In4BAs3Sb2 (R3m) was studied in BLYP, where its density of states within about 0.2 eV of the Fermi level equals 0.080 states/eV per atom.